Computed values

At the PBEsol level, ZrPbO₄ (space group No. 109) shows a frequency of the lowest Γ-point optical mode (negative values denote imaginary frequencies) of 42.56 cm⁻¹.